Crystal	Case	Theory	Remark	Shortest F–Si bond length between adsorbate and surface [Å]	Shortest F–Ru bond length between adsorbate and surface [Å]
atomic F adsorbed on Ru/Si-terminated CsCl-type RuSi(110) precovered with 14.4 F per nm²	slab area 0.97 × 10⁻¹⁴ cm² per cell	rev-vdW-DF2	the surface itself rearranges; the layer rearranges into a lower form than its reference; an adsorbed state may be short-lived; the layer has a lower arrangement that the search missed; the search may have missed a lower arrangement of the layer; may include a further rebuilding of the surface; the layer is metastable	1.64	2.33